Crystal & Space group & Case & Functional & Substitutional energy [eV] \\
\hline
Fe$_{13}$Ge$_3$ & Pm$\bar{3}$m, cubic & Ge-site Al, 1 in 6 & PBEsol & -0.21 \\